DFT results

Task: estimate the PBEsol result for Zr2PtNiSi2 (R3m).
Answer: lowest zone-center optical phonon frequency (negative if imaginary) 108.3 cm^-1

Task: estimate the LDA result for PF3 (Ama2) (at 8 GPa).
Answer: electron effective mass m* 1.96 m_0

Q: What does PBEsol+U give for CuVF6 (R-3)?
A: The mean atomic volume is 12 Å^3/atom.

Q: What does PBEsol+D3(BJ) give for Na2SrSe2 (P-3m1) (-2% biaxial strain in the (11-20) plane)?
A: The electron effective mass m* is 0.22 m_0.

Task: estimate the HSEsol result for Au3Cu2 (P-3m1) (+3.6% uniaxial deformation along [11-20]).
Answer: calculated band gap 0.0 eV

Q: What does MACE-MPA-0 (machine-learned potential) give for Sc4PtNi2Sn (R-3m)?
A: The mean atomic volume is 18 Å^3/atom.

Q: What does BEEF-vdW give for 1T''-VTe2 (C2/m) (+1% biaxial strain in the (010) plane)?
A: The mean atomic volume is 26 Å^3/atom.

Task: estimate the PBEsol result for B2GaAl2N5 (I-4m2).
Answer: calculated minimum direct band gap 3.110 eV

Q: What does MACE-MPA-0 (machine-learned potential) give for TiMoVO6 (P-31c)?
A: The C44 is 79.02 GPa, the Poisson's ratio from the Hill-averaged bulk and shear moduli is 0.353, the polycrystalline longitudinal sound velocity is 7.429 km s⁻¹, the S-wave velocity of the polycrystalline material is 3.543 km s⁻¹ and the Debye temperature from elastic constants is 533.0 K.

Q: What does r2SCAN give for TiNbCo3Al3 (Pmm2) (remark: doubtful)?
A: The ρ is 5.972 g/cc, the mean distance to the closest neighbouring atom is 2.513 Å, the lattice parameter a is 2.917 Å, the length of lattice vector b is 4.327 Å, the c-axis lattice parameter is 8.779 Å and the average distance from the Co site to its 14 nearest neighbors is 2.782 Å.

Task: estimate the MACE-MPA-0 (machine-learned potential) result for CoAgCuAl5 (P3m1) (remark: without LO-TO splitting).
Answer: highest-frequency Γ mode without LO–TO splitting 328 cm^-1

Task: estimate the r2SCAN result for PtSeO4 (Cmcm) (at p = 7.5 GPa).
Answer: calculated minimum direct band gap 0.896 eV